{"compound": "chlorinated monoclinic HfO2(-111), with 2.3 terminal Cl and 6.9 bridging Cl per nm²", "system": "one impact of a neutral 25 eV Ar atom, incident along the normal, on a line that passes 0.48 Å from Cl 1.1 Å above the top and 1.72 Å from Hf 0.6 Å below the top, slab at 0 K, depths below the host's highest atom, negative above it", "method": "r2SCAN molecular dynamics", "remark": "one trajectory, not a mean", "depth of the incident particle at 50 fs [angstrom]": -1.95, "depth of the incident particle at 92.8 fs [angstrom]": -1.74, "depth of the incident particle at 175.4 fs [angstrom]": -1.87, "depth of the incident particle at 250.4 fs [angstrom]": -2.66, "depth of the incident particle at 303.7 fs [angstrom]": -3.83, "depth of the incident particle at 348.7 fs [angstrom]": -5.09}
{"compound": "bare Ge(100), with buckled dimers (p(2×2))", "system": "one impact of a neutral 25 eV Ar atom, incident along the normal, on a line that passes 0.78 Å from Ge 3.0 Å below the top and 1.28 Å from Ge 4.4 Å below the top, slab at 0 K, depths below the host's highest atom, negative above it", "method": "r2SCAN molecular dynamics", "remark": "one trajectory, not a mean", "depth of the incident particle at 39.1 fs [angstrom]": 1.59, "depth of the incident particle at 40.9 fs [angstrom]": 1.70, "depth of the incident particle at 58.5 fs [angstrom]": 2.16, "depth of the incident particle at 102.2 fs [angstrom]": 0.85, "depth of the incident particle at 138.3 fs [angstrom]": -0.93, "depth of the incident particle at 161.5 fs [angstrom]": -2.12}
{"compound": "bare W(100)", "system": "one impact of a neutral 8 eV He atom, incident along the normal, on a line that passes 0.77 Å from W at the top and 1.23 Å from W 1.5 Å below the top, slab at 0 K, depths below the host's highest atom, negative above it", "method": "r2SCAN molecular dynamics", "remark": "one trajectory, not a mean", "depth of the incident particle at 20.1 fs [angstrom]": -1.07, "depth of the incident particle at 23.9 fs [angstrom]": -1.30, "depth of the incident particle at 31.1 fs [angstrom]": -1.88, "depth of the incident particle at 37.9 fs [angstrom]": -2.52, "depth of the incident particle at 41.3 fs [angstrom]": -2.84, "depth of the incident particle at 48.1 fs [angstrom]": -3.50}
{"compound": "clean (111)-oriented platinum surface", "system": "one impact of a neutral 6.8 eV Xe atom, incident at 30° from the normal, on a line that passes 1.11 Å from Pt at the top and 1.77 Å from Pt at the top, slab at 0 K, depths below the host's highest atom, negative above it", "method": "r2SCAN molecular dynamics", "remark": "one trajectory, not a mean", "depth of the incident particle at 159.7 fs [angstrom]": -1.83, "depth of the incident particle at 201.7 fs [angstrom]": -2.37, "depth of the incident particle at 237.7 fs [angstrom]": -2.89, "depth of the incident particle at 309.7 fs [angstrom]": -3.93, "depth of the incident particle at 345.7 fs [angstrom]": -4.43}
{"compound": "graphite(0001)", "system": "one impact of a neutral 42 eV Ar atom, incident along the normal, on a line that passes 0.08 Å from C at the top and 1.36 Å from C at the top, slab at 0 K, depths below the host's highest atom, negative above it", "method": "r2SCAN molecular dynamics", "remark": "one trajectory, not a mean", "depth of the incident particle at 0.9 fs [angstrom]": -3.42, "depth of the incident particle at 5.5 fs [angstrom]": -2.77, "depth of the incident particle at 10.1 fs [angstrom]": -2.12, "depth of the incident particle at 15 fs [angstrom]": -1.48, "depth of the incident particle at 19.8 fs [angstrom]": -0.98, "depth of the incident particle at 22.3 fs [angstrom]": -0.81}